antifluorite K₂PtCl₆; r2SCAN+rVV10; n-type DOS effective mass: 1.3 m₀; effective density of states in the conduction band at room temperature: 3.8e+19 cm^-3; CB1–CB2 separation: 0.95 eV; hole mass: 2.5 m₀; density of states effective mass of holes: 12 m₀; effective valence band density of states (300 K): 1.1e+21 cm^-3
RbOCN (space group Ima2); r2SCAN shifted to the HSE06 gap; energy at which direct absorption first reaches 1 per micrometre: 6.88 eV; calculated onset energy in excess of the band gap E_g: 0.73 eV; energy at which direct absorption first reaches 10 per micrometre: 7.87 eV; optical absorption coefficient for vertical transitions at a wavelength of 589 nm: 0.00 per μm; limiting efficiency of a 0.5-micrometre-thick solar cell based on the direct absorption spectrum: 0.0 %
ilmenite-type MgSnO3 (space group R-3); r²SCAN; C11: 307 GPa; C12: 129 GPa; C13: 84.8 GPa; C33: 247 GPa; C44: 76.4 GPa; C14: 10.6 GPa
SrAg₂Al₁₀ (space group Fmmm); r²SCAN; C44: 39.8 GPa; C55: 26.8 GPa; C66: 43.6 GPa